Calculated properties

4H-SiC (P63mc), vanadium (V, which isn't a vacancy) on Si's site next to a vacancy of C, 4H polytype, charge +1, spin 1, on the hexagonal site of C and the hexagonal site of Si, about C3v symmetry, nucleus: V with 3 C at 2.01 to 2.02 Å, part of the defect and with the most spin
functional: DD-PBE0 on HSE06 geometries
remark: not checked against measurements
⁵¹V quadrupolar coupling constant: -2.52 MHz

antiferrodistortive SrTiO₃, substitutional vanadium on the Ti site, charge 0, spin 1/2, about C1 symmetry, nucleus: V with 6 O at 1.75 to 2.02 Å, part of the defect and with the most spin
functional: DD-PBE0 on HSE06 geometries
remark: not checked against measurements; some of the distortion may be the host's own
⁵¹V quadrupolar coupling constant: -4.96 MHz

anatase TiO₂ (I4₁/amd, No. 141), substitutional vanadium on the Ti site, charge +2, spin 1/2, about C1 symmetry, nucleus: V with 6 O at 1.69 to 2.09 Å, part of the defect, 2.09 Å from the atom with the most spin
functional: DD-PBE0 on HSE06 geometries
remark: not checked against measurements; a lower, rearranged state exists
⁵¹V quadrupolar coupling constant: -3.39 MHz

HfSiO4 (I41/amd), vanadium (V, which isn't a vacancy) on Hf's site, charge 0, spin 1/2, about D2d symmetry, nucleus: V with 8 O at 2.05 to 2.17 Å, part of the defect and with the most spin
functional: PBEsol on HSE06 geometries
remark: not checked against measurements
⁵¹V quadrupolar coupling constant: -11.8 MHz

sinoite (Si₂N₂O), substitutional vanadium on the Si site, charge -2, spin 3/2, about C1 symmetry, nucleus: V with 1 O at 1.92 Å and 3 N at 2.04 to 2.05 Å, part of the defect and with the most spin
functional: PBEsol on HSE06 geometries
remark: not checked against measurements
⁵¹V quadrupolar coupling constant: 7.17 MHz

monoclinic ZrO₂ (P2₁/c, No. 14), substitutional vanadium on the Zr site, charge -2, spin 3/2, about C1 symmetry, nucleus: V with 6 O at 2.05 to 2.30 Å, part of the defect and with the most spin
functional: r²SCAN on HSE06 geometries
remark: not checked against measurements
⁵¹V quadrupolar coupling constant: 0.98 MHz